Simulation summary

We ran r²SCAN+rVV10 on Cl-covered Si(100) at 6.8 Cl atoms/nm², starting from the clean p(2×2) buckled-dimer surface (1.18 nm^2 surface supercell) and found that its mean QTAIM (Bader) atomic charge in the starting surface, surface Si subsequently bonded to 1 added Cl is -0.01 e, its final-state mean Bader charge of surface silicon bonded to 1 added Cl is 0.74 e, its average backbond length to Si before the modification for surface Si bound to 1 of the added Cl (intact backbonds only) is 2.352 Å and its mean Si–Si back-bond length after modification, intact back bonds of surface Si bonded to 1 added Cl is 2.377 Å.

We ran r²SCAN+rVV10 on an α-quartz SiO₂(0001) slab with 7.0 HCl adsorbed per nm² of its initially bare, Si–O–Si-bridged face (1.44 nm^2 surface supercell) (remark: a rebuilt layer, which a real surface needn't reach) and found that its mean QTAIM (Bader) atomic charge in the starting surface, surface Si subsequently bonded to 1 added Cl is 3.35 e, its final-state mean Bader charge of surface silicon bonded to 1 added Cl is 3.29 e, its initial mean bond distance to back-bonded O neighbours, intact bonds, for surface Si that takes up 1 added Cl is 1.606 Å and its mean Si–O back-bond length after modification, intact back bonds of surface Si bonded to 1 added Cl is 1.608 Å.

When AlN(10-10), with one OH on each top Al and one H on each top N, after adsorbing 8.6 HF per nm² (0.93 nm^2 surface supercell) is calculated with r²SCAN+rVV10 (remark: a rebuilt layer, which a real surface needn't reach; the starting surface has a lower form), the Bader charge before modification (mean), lifted surface Al bonded to 4 added F is 2.52 e and the average Bader atomic charge after the modification, for lifted surface Al bonded to 4 of the added F is 2.62 e.

We ran r²SCAN+rVV10 on the fluorinated wurtzite ZnO(0001) surface with 5.6 bridging F atoms per nm², following uptake of 7.4 HF molecules per nm² (1.08 nm^2 surface supercell) (remark: a rebuilt layer, which a real surface needn't reach; the polar slab has an unscreened field) and found that its mean QTAIM (Bader) atomic charge in the starting surface, surface Zn subsequently bonded to 1 added F is 1.32 e, its final-state mean Bader charge of surface zinc bonded to 1 added F is 1.35 e, its avg. length of intact Zn–F/Zn–O back bonds, before modification, surface Zn binding 1 added F is 2.028 Å and its mean bond length of the unbroken Zn–F and Zn–O backbonds after surface modification (surface Zn bound to 1 of the added F atoms) is 2.012 Å.